First-principles data

- hexagonal HfCo$_{6}$Ge$_{6}$ in P6/mmm, no. 191: MS0 average DOS within approximately ±0.4 eV of the Fermi level 0.451 states/eV per atom
- cubic CaTcF$_{6}$ in Fm$\bar{3}$m, no. 225: PBEsol total energy with respect to the P312 structure -21.63 meV per atom
- orthorhombic TiSn$_{3}$O$_{8}$ in Immm, no. 71, (001) biaxial strain, ε = +2%: r2SCAN (remark: doubtful) conduction-band effective mass 0.47 m_0
- trigonal TaSn$_{2}$S$_{3}$Se$_{3}$ in P3m1, no. 156, in the TaPt$_{2}$S$_{3}$Se$_{3}$ lattice: optB88-vdW average DOS within approximately ±0.2 eV of the Fermi level 0.235 states/eV per atom
- delta-Ni$_{2}$Al$_{3}$: HSE06 c$_{33}$ 308.1 GPa, c$_{44}$ 98.24 GPa, Poisson's ratio (Voigt–Reuss–Hill average) 0.222, longitudinal wave velocity of the polycrystalline aggregate 7.481 km/s, transverse elastic wave velocity in the polycrystal 4.474 km/s, θ$_{D}$^el 618.9 K
- triclinic PdCu$_{4}$Ni$_{2}$ in P$\bar{1}$, no. 2: EAM (force field) lowest ω$_{opt}$(Γ) (< 0 if imaginary) 124.4 1/cm
- FeIrSe3 in Cmc21, on the lattice of FeCoSe3: PBEsol average DOS within approximately ±0.2 eV of the Fermi level 0.360 states/eV per atom
- V2TaNbO8 in Cmm2, spins ferromagnetic: r2SCAN+rVV10 largest local spin magnetic moment μ$_{spin}$ 1.809 Bohr magnetons